{"compound": "CaO2", "space_group": "Pna21", "system": "(100) surface, ending in O over Ca", "method": "DFT-r2SCAN", "outer atoms move out from slab middle (O) [Å]": -0.96}
{"compound": "orthorhombic Cu3S4Sb(010) slab", "space_group": "Pmn2_1", "system": "Cu2S2-terminated, with S beneath", "method": "DFT-r2SCAN", "outer atoms move out from slab middle (Cu) [Å]": -0.56, "outer atoms move out from slab middle (S) [Å]": 0.03}
{"compound": "monoclinic Ba2LaO6Ta(111) slab", "space_group": "C2/m", "system": "O-terminated, with O and O beneath", "method": "DFT-r2SCAN", "outer atoms move out from slab middle (O) [Å]": -0.45}
{"compound": "Sr13Si14O", "space_group": "C2/m", "system": "(001) surface, ending in half a plane of SrO over Si", "method": "DFT-r2SCAN", "outer atoms move out from slab middle (Sr) [Å]": 0.17, "outer atoms move out from slab middle (O) [Å]": -0.31}